DFT results

Cu2CdSiTe2S2 (space group C2, #5) by Boltzmann equation in the hybrid HSE06 → fractional contribution of the wave-like channel to κph at T = 300 K (BTE, HSE06 force constants) 2.15 %, ratio of largest to smallest principal lattice thermal conductivity at 300 K from the phonon Boltzmann equation at the HSE06 level 1.16, min. principal κL (300 K, BTE, HSE06) 3.14 W/m-K, average phonon linewidth as a percentage of frequency at 300 K from a BTE calculation at the HSE06 level 3.06 %, HSE06 lattice thermal conductivity κ_lat at 300 K, averaged over x, y and z 3.47 W/m-K
calcite-type AlBO3 (space group R-3c, #167) by Boltzmann equation in the hybrid HSE06 → fractional contribution of the wave-like channel to κph at T = 300 K (BTE, HSE06 force constants) 1.09 %, ratio of largest to smallest principal lattice thermal conductivity at 300 K from the phonon Boltzmann equation at the HSE06 level 1.06, min. principal κL (300 K, BTE, HSE06) 40.64 W/m-K, mean phonon Γ/ω (HSE06, 300 K) 0.6 %, average lattice thermal conductivity at 300 K from the Boltzmann transport equation (HSE06) 42.19 W/m-K
SrBiO3 (space group P21/c) by Boltzmann equation in the hybrid HSE06 → fractional contribution of the wave-like channel to κph at T = 300 K (BTE, HSE06 force constants) 33.85 %, ratio of largest to smallest principal lattice thermal conductivity at 300 K from the phonon Boltzmann equation at the HSE06 level 1.06, min. principal κL (300 K, BTE, HSE06) 1.73 W/m-K, average phonon linewidth as a percentage of frequency at 300 K from a BTE calculation at the HSE06 level 6.08 %, average lattice thermal conductivity at 300 K from the Boltzmann transport equation (HSE06) 1.78 W/m-K, HSE06 mean lattice thermal conductivity κ_lat at 300 K including boundary scattering in 20 nm grains 1.32 W/m-K
MgGeO3 ilmenite by Boltzmann equation in the hybrid HSE06 → fractional contribution of the wave-like channel to κph at T = 300 K (BTE, HSE06 force constants) 2.35 %, ratio of largest to smallest principal lattice thermal conductivity at 300 K from the phonon Boltzmann equation at the HSE06 level 1.29, min. principal κL (300 K, BTE, HSE06) 13.68 W/m-K, average phonon linewidth as a percentage of frequency at 300 K from a BTE calculation at the HSE06 level 1.21 %, average lattice thermal conductivity at 300 K from the Boltzmann transport equation (HSE06) 16.29 W/m-K, HSE06 mean lattice thermal conductivity κ_lat at 300 K including boundary scattering in 20 nm grains 5.61 W/m-K
TiGeO4 (space group Cmmm, #65) by Boltzmann equation in the hybrid HSE06 → fractional contribution of the wave-like channel to κph at T = 300 K (BTE, HSE06 force constants) 2.57 %, κ_lat anisotropy (most conductive over least conductive direction) at T = 300 K in HSE06 1.9, smallest eigenvalue of the HSE06 κl tensor at 300 K 14.15 W/m-K, mean phonon Γ/ω (HSE06, 300 K) 2.4 %, average lattice thermal conductivity at 300 K from the Boltzmann transport equation (HSE06) 19.05 W/m-K
4H-ZnS by Boltzmann equation in the hybrid HSE06 → fractional contribution of the wave-like channel to κph at T = 300 K (BTE, HSE06 force constants) 0.56 %, κ_lat anisotropy (most conductive over least conductive direction) at T = 300 K in HSE06 1.05, smallest eigenvalue of the HSE06 κl tensor at 300 K 29.71 W/m-K, mean phonon Γ/ω (HSE06, 300 K) 1.9 %, average lattice thermal conductivity at 300 K from the Boltzmann transport equation (HSE06) 30.69 W/m-K [observed: ZnS (phase not stated): thermal conductivity = 27 W/(m K) (grade ZnS(m))]
benitoite-type BaSi4O9 by Boltzmann equation in the hybrid HSE06 → fractional contribution of the wave-like channel to κph at T = 300 K (BTE, HSE06 force constants) 12.09 %, mean phonon Γ/ω (HSE06, 300 K) 1.4 %
TlAgCd2Se4 (space group Cm, #8) by Boltzmann equation in the hybrid HSE06 → fractional contribution of the wave-like channel to κph at T = 300 K (BTE, HSE06 force constants) 5.89 %, mean phonon Γ/ω (HSE06, 300 K) 3.8 %